1. cinnabar (HgS) (space group P3221), +0.8% biaxial strain in the (11-20) plane: PET-MAD-S 1.6+D3(BJ) (machine-learned potential) lowest optical-branch frequency at the BZ center (negative for an imaginary mode) 37.61 1/cm
2. AgHfSn$_2$ (space group P4/mmm, tetragonal): DFT (LDA) volume 20.1 Å^3/atom
3. Ni2AuGa (space group P4/mmm): DFT (PBEsol) (remark: doubtful: the average over energy may be far from the value at the Fermi level itself, and can even change the other way) electronic DOS in a window of about ±0.2 eV centered on the Fermi energy 0.498 states/eV per atom, average Fermi velocity 2.068 10⁵ m/s
4. InTi$_5$ (space group P-62m, hexagonal): hybrid DFT (HSE06) formation energy per atom -0.06 eV per atom
5. MgH4O2Br2 (space group C2/m): DFT (r2SCAN) lowest optical-branch frequency at the BZ center (negative for an imaginary mode) 44.46 1/cm, direction-averaged optical dielectric constant 2.520, static refractive index n(0) averaged over directions 1.587
6. AsIn$_6$P$_3$Sb$_2$ (space group P3m1, trigonal), uniaxial strain ε = -0.5% along [1-100]: r2SCAN+D3(BJ)-ATM+SOC computed bandgap 0.00 eV
7. η-AuSn4 (space group Ccce), +1.6% uniaxial strain along [001]: PET-OMat-S (machine-learned potential) lowest optical-branch frequency at the BZ center (negative for an imaginary mode) 25.81 1/cm
8. ordered CaMgAu$_2$Al$_{0.5}$Ga$_{0.5}$ (space group C222, orthorhombic), under biaxial strain of -4.5% in the (010) plane: DFT (r2SCAN) lattice parameter a 5.656 Å, unit-cell edge length b 12.62 Å, cell parameter along the c axis 5.655 Å, density ρ 8.340 g/cc, mean nearest-neighbour distance 2.738 Å, minimum distance from Al to its nearest neighbors 2.623 Å
9. Sc3As2S (space group P-3m1), +2.4% biaxial strain in the (0001) plane: hybrid DFT (HSE06) (remark: without LO-TO splitting) top zone-centre optical mode 280 1/cm
10. As$_2$BiO$_8$Sc (space group Pnc2, orthorhombic): HISS volume 11.7 Å^3/atom
11. ordered In$_{0.8}$Al$_{0.2}$Sb (space group I-4m2, tetragonal): r2SCAN+D3(BJ)-ATM (remark: doubtful: it includes the strain energy of another functional's geometry) formation energy per atom -0.21 eV per atom
12. H$_6$IrLa (space group R-3m, rhombohedral): r2SCAN+D3(BJ) static ε$_r$ 24.8
13. InSc$_3$Se$_6$Tl$_2$ (space group C2/m, monoclinic): DFT (PBEsol) (remark: doubtful: the gap is so narrow that the bands may be inverted) electron effective mass m* 0.74 m0
14. P$_2$SrZn$_2$ (space group P-3m1, trigonal), 3 GPa: vdW-DF-C09 reciprocal of the direction-averaged inverse hole effective mass 0.211 m0
15. Cs2RbNbSe3Te (space group Cm): DFT (r2SCAN) formation energy per atom -1.27 eV per atom
16. ordered Sc$_{0.25}$In$_{0.25}$Ga$_{0.5}$N (space group P3m1, trigonal), 3 GPa: DFT (PBEsol) lowest optical-branch frequency at the BZ center (negative for an imaginary mode) 74.58 1/cm, average lattice thermal conductivity at room temperature 49.18 W m-1 K-1, in-plane (⊥ c) lattice thermal conductivity at room temperature 61.01 W m-1 K-1, c-axis phonon thermal conductivity κ$_{ph}$ at room temperature 25.53 W m-1 K-1, average κ$_L$ at room temperature (isotopically pure) 51.34 W m-1 K-1
17. Ge$_2$Si$_2$VW (space group P4mm, tetragonal): DFT (r2SCAN) volume 13.9 Å^3/atom
18. ordered Mg$_{0.6}$Hg$_{0.4}$Se (space group R3m, rhombohedral): PET-OMAD-S (machine-learned potential) G$_H$ 12.54 GPa, VRH Young's modulus 34.59 GPa, elastic stiffness coefficient c$_{11}$ 69.95 GPa, elastic stiffness coefficient c$_{12}$ 40.63 GPa, elastic stiffness coefficient c$_{13}$ 34.63 GPa, elastic stiffness coefficient c$_{33}$ 68.83 GPa
19. BaSrH3I (space group C2/m): DFT (r2SCAN) volume 21.8 Å^3/atom
20. AgCo$_2$NbNi$_2$ (space group Imm2, orthorhombic): PBEsol+SOC computed bandgap 0.00 eV
21. BiGeIn (space group Cm, monoclinic): DFT (LDA) computed bandgap 0.00 eV
22. ZrPd3Au2 (space group Cmmm), -2% biaxial strain in the (001) plane: MACE-MPA-0 (machine-learned potential) total energy per atom referenced to zero strain 8.319 meV per atom, mean in-plane normal stress in the tension-positive convention -4.122 GPa
23. S$_4$Se$_2$Ti$_3$ (space group C2/m, monoclinic): rVV10 formation energy per atom -1.32 eV per atom
24. ordered KTa$_{0.5}$Nb$_{0.5}$O$_3$ (space group R3, rhombohedral): DFT (PBEsol) static ε$_r$ 11.0 [experiment: KTa0.5Nb0.5O3 (alloy): static permittivity 290 (at 12.5 GHz, 350 nm film on R-plane sapphire, resonant cavity)]
25. Na2CdZn3AlGaTe8 (space group P1): AM05 (remark: doubtful: it includes the strain energy of another functional's geometry) formation energy per atom -0.47 eV per atom
26. manganese diantimonide (space group I4/mcm, tetragonal): MACE-MPA-0 (machine-learned potential) elastic stiffness coefficient c$_{44}$ 16.54 GPa, Poisson's ratio from the Hill-averaged bulk and shear moduli 0.279, longitudinal wave speed c$_L$ in a polycrystal 3.251 km/s, aggregate shear-wave velocity V$_S$ 1.800 km/s, Debye temperature derived from elastic moduli 217.6 K
27. VTiGe4 (space group C2/m): r2SCAN+SOC electronic DOS in a window of about ±0.2 eV centered on the Fermi energy 0.524 states/eV per atom
28. GeO$_8$Sn$_2$Zr (space group I-4, tetragonal): MACE-MPA-0 (machine-learned potential) (remark: without LO-TO splitting) top zone-centre optical mode 696 1/cm
29. AgCaH$_6$Rh (space group F-43m, cubic): hybrid DFT (HSE06) computed smallest direct gap 4.642 eV
30. AlF$_6$Rh (space group R-3, rhombohedral): DFT (PBEsol) (remark: without LO-TO splitting) top zone-centre optical mode 645 1/cm
31. carbon (space group Fd-3m, cubic): DFT (r2SCAN) direction-averaged optical dielectric constant 5.779, static refractive index n(0) averaged over directions 2.404, birefringence n$_∥$ − n$_⊥$ relative to the optic axis 0.000 [experiment: electronic permittivity 5.66 (diamond, square of refractive index), refractive index 2.4195 (diamond, at 589 nm); C (graphite, P63/mmc): size of the birefringence 0.5 (single crystal)]
32. Ba2CuAuO4 (space group P4/mmm): LAK electronic DOS in a window of about ±0.2 eV centered on the Fermi energy 0.441 states/eV per atom, spin polarization ratio near the Fermi energy -72.66 %, maximum spin magnetic moment on a single atom 0.200 Bohr magnetons